Calculations on the (1 0 0) tetragonal InCu2Lu2 surface (space group P4/mbm) (10.9 Å thick film) with DFT (PBEsol) yield an electron work function of 3.43 eV.
Calculations on the (001) surface of ReAl12 (space group Im-3) (7.5 Å film) with HSE06 hybrid DFT (remark: doubtful) yield an electron work function of 3.94 eV.
With r2SCAN+SOC, we obtain for the (0 1 0) orthorhombic InLa2 surface (space group Pnma) (5.5 Å thick film) an electron work function of 2.86 eV.
Calculations on a (100) slab of PdLaSb2 (roughly 9 angstroms thick) with rev-vdW-DF2 yield an electron work function of 3.86 eV.
With rVV10, we obtain for a nanosheet of monoclinic ordered VSnS1.5Se2.5 (space group Cm) (2-layer) (remark: doubtful) an electron work function of 5.80 eV.
Calculations on the (1 1 0) tetragonal InZnY2 surface (space group P4/mmm) (5.1 Å thick film) with r2SCAN+SOC yield an electron work function of 3.51 eV.
With r2SCAN meta-GGA, we obtain for the (1 1 0) cubic ZnLi2Si surface (space group F-43m) (8.5 Å thick film) an electron work function of 3.04 eV.
With HISS, we obtain for the (0001) surface of VMo6 (space group R-3m) (12.6 Å film) an electron work function of 3.91 eV.